Within r2SCAN-D4//ωB97X-D3(BJ), the gas-phase dissociative ionization e⁻ + HNC → CN⁺ + H + 2 e⁻ (parent molecule: hydrogen isocyanide) is found to have a thermochemical onset at 0 K of 18.59 eV.
the gas-phase dissociative electron attachment e⁻ + TaEtCl4 → TaCl4⁻ + C2H5 was studied in r2SCAN-D4//ωB97X-D3(BJ) (remark: not checked against measurements; a ground state's spin is unsure), where its thermochemical onset at 0 K equals 0.41 eV.
Within r2SCAN-D4//ωB97X-D3(BJ), the process e⁻ + Fe(CO)$_{2}$(NO)$_{2}$ → Fe(CO)(NO)$_{2}$⁻ + CO (DEA, gas phase) (remark: not checked against measurements) is found to have a thermochemical onset at 0 K of -0.01 eV.
Within B2GP-PLYP-D3(BJ)//ωB97X-D3(BJ), the polar dissociation of an isolated OsO$_{2}$Cl$_{2}$ molecule to OsO$_{2}$Cl⁺ and Cl⁻ by electron impact (remark: not checked against measurements) is found to have a thermochemical onset at 0 K of 8.71 eV.
Within r2SCAN-D4//ωB97X-D3(BJ), the dissociation of an isolated InF$_{2}$Br molecule into InFBr and F⁻ upon capture of a free electron (remark: not checked against measurements) is found to have a thermochemical onset at 0 K of 1.06 eV.
the gas-phase dissociative ionization e⁻ + BMe2(OSiH3) → BMe(OSiH3) + CH3⁺ + 2 e⁻ was studied in r2SCAN-D4//ωB97X-D3(BJ) (remark: not checked against measurements), where its thermochemical onset at 0 K equals 14.18 eV.
Within PBE0-D3(BJ)//ωB97X-D3(BJ), the gas-phase ion-pair formation e⁻ + FeCpMe(CO) → FeCp(CO)⁺ + CH3⁻ + e⁻ (remark: not checked against measurements; a ground state's spin is unsure) is found to have a thermochemical onset at 0 K of 8.86 eV.
the gas-phase dissociative ionization e⁻ + CuFCl → CuCl + F⁺ + 2 e⁻ was studied in PBE0-D3(BJ)//ωB97X-D3(BJ) (remark: not checked against measurements), where its thermochemical onset at 0 K equals 20.77 eV.
the process e⁻ + C$_{2}$H$_{5}$ → CH$_{3}$⁻ + CH$_{2}$ (DEA, gas phase) (parent molecule: ethyl radical) was studied in B2GP-PLYP-D3(BJ)//ωB97X-D3(BJ) (remark: not checked against measurements), where its thermochemical onset at 0 K equals 4.23 eV.
the dissociation of an isolated SiOClBr molecule into SiClBr and O⁻ upon capture of a free electron was studied in CCSD(T)//ωB97X-D3(BJ) (remark: not checked against measurements), where its thermochemical onset at 0 K equals 4.07 eV.
Within CCSD(T)//ωB97X-D3(BJ), the gas-phase dissociative electron attachment e⁻ + ZrCp(NH2) → ZrCp⁻ + NH2 (remark: not checked against measurements) is found to have a thermochemical onset at 0 K of 3.62 eV.
the ZnBr⁺ + H + 2e⁻ channel in electron ionization of gaseous ZnHBr was studied in CCSD(T)//ωB97X-D3(BJ) (remark: not checked against measurements), where its thermochemical onset at 0 K equals 12.01 eV.
Within ωB97M-V//ωB97X-D3(BJ), the gas-phase dissociative electron attachment e⁻ + BH2(NMe2) → BH(NMe2) + H⁻ (remark: not checked against measurements) is found to have a thermochemical onset at 0 K of 3.82 eV.
Within B2GP-PLYP-D3(BJ)//ωB97X-D3(BJ), the gas-phase DEA pathway from GeCl$_{2}$(OH$_{2}$) to Cl plus a GeCl(OH$_{2}$)⁻ ion consisting of weakly bound subunits (remark: not checked against measurements) is found to have a thermochemical onset at 0 K of 2.90 eV.
the gas-phase ion-pair formation e⁻ + SnMe2(NH2)2 → SnMe(NH2)2⁺ + CH3⁻ + e⁻ was studied in ωB97M-V//ωB97X-D3(BJ) (remark: not checked against measurements), where its thermochemical onset at 0 K equals 9.08 eV.
the gas-phase dissociative electron attachment e⁻ + BS → B + S⁻ was studied in B2GP-PLYP-D3(BJ)//ωB97X-D3(BJ) (remark: not checked against measurements), where its thermochemical onset at 0 K equals 3.73 eV.
Within B2GP-PLYP-D3(BJ)//ωB97X-D3(BJ), dissociative ionization of gaseous TeCl(SH) into Te(SH) + Cl⁺ + 2 e⁻ by electron impact (remark: not checked against measurements) is found to have a thermochemical onset at 0 K of 15.41 eV.
Within ωB97M-V//ωB97X-D3(BJ), the gas-phase dissociative ionization e⁻ + GeMeI2 → GeMeI + I⁺ + 2 e⁻ (remark: not checked against measurements) is found to have a thermochemical onset at 0 K of 11.67 eV.
the polar dissociation of an isolated SnCl$_{2}$(OH)$_{2}$ molecule to SnCl$_{2}$(OH)⁺ and OH⁻ by electron impact was studied in r2SCAN-D4//ωB97X-D3(BJ) (remark: not checked against measurements), where its thermochemical onset at 0 K equals 10.45 eV.
Within r2SCAN-D4//ωB97X-D3(BJ), the gas-phase dissociative ionization e⁻ + RhCp(CO)(PF3) → Rh(CO)(PF3)⁺ + Cp + 2 e⁻ (remark: not checked against measurements) is found to have a thermochemical onset at 0 K of 11.46 eV.
the polar dissociation of an isolated AlH$_{2}$Cl molecule to AlHCl⁺ and H⁻ by electron impact was studied in B2GP-PLYP-D3(BJ)//ωB97X-D3(BJ) (remark: not checked against measurements), where its thermochemical onset at 0 K equals 10.37 eV.
Within CCSD(T)//ωB97X-D3(BJ), the gas-phase dissociative electron attachment e⁻ + C2H5I → CH2I⁻ + CH3 (parent molecule: iodoethane) (remark: not checked against measurements) is found to have a thermochemical onset at 0 K of 2.65 eV.
the gas-phase dissociative electron attachment e⁻ + V(NEtMe)4 → V(NEtMe)3 + NEtMe⁻ was studied in PBE0-D3(BJ)//ωB97X-D3(BJ) (remark: not checked against measurements), where its thermochemical onset at 0 K equals 2.29 eV.
Within r2SCAN-D4//ωB97X-D3(BJ), the dissociation of an isolated PH$_{3}$ molecule into PH$_{2}$ and H⁻ upon capture of a free electron (remark: not checked against measurements) is found to have a thermochemical onset at 0 K of 2.67 eV.